DFT results

| Compound | Space group | System | Theory | Work function [eV] |
|---|---|---|---|---|
| Y3Sc7 | - | (100)-oriented slab, about 8 Å thick ({110} on the underlying cubic axes) | r2SCAN meta-GGA | 3.12 |
| TaRuCo2 (100) surface | I4/mmm, #139 | 9.2 Å film | DFT-LDA | 4.80 |
| ZrCoSi3 (100) surface | Cmmm, #65 | 5.7 Å film | HSE06 hybrid DFT | 4.70 |
| Ta2Nb (10-10) surface | P-3m1, #164 | 8.0 Å film | DFT (PBEsol) | 3.97 |
| Sc4SiPS2 | - | (100)-oriented slab, about 10 Å thick, with Lu for the outermost Sc | HSE06 hybrid DFT | 3.36 |
| LaIrRhSnP | P4/nmm | (100) surface, 8.2 Å film | vdW-DF2 | 4.22 |
| Nb4VIr5 (110) surface | P4/mmm, #123 | 6.0 Å film | r2SCAN+SOC | 4.52 |
| YGa3 (10-11) surface | R-3m, #166 | 10.4 Å film | DFT (PBEsol) | 3.66 |
| Ti2V3Si4 | P21/c | (010) surface, 12.8 Å film | r2SCAN meta-GGA | 3.81 |
| RuCo2PtAl4 (11-20) surface | R-3m, #166 | 8.3 Å film | HSE06 hybrid DFT | 4.81 |
| PtPd3Bi8 (0001) surface | R-3, #148 | 7.8 Å film | r2SCAN meta-GGA | 4.13 |
| IrRh2Zn (100) surface | I-4m2, #119 | 7.6 Å film | DFT (PBEsol) | 5.05 |